First-principles data

Q: What does r2SCAN+rVV10 give for TlBi2O4Cl (P4/mmm)?
A: The formation energy is -1.27 eV/atom.

Q: What does r2SCAN+rVV10 give for Li4Ba3As4 (Immm, orthorhombic)?
A: The formation energy is -1.13 eV/atom.

Task: estimate the PBEsol result for Na2O (Fm-3m).
Answer: formation energy -1.22 eV/atom
As measured, Na2O (Fm-3m) has a formation enthalpy of -414.22 kJ/mol (298.15 K).

Q: What does r2SCAN give for rock-salt ErP?
A: The formation energy is -1.86 eV/atom.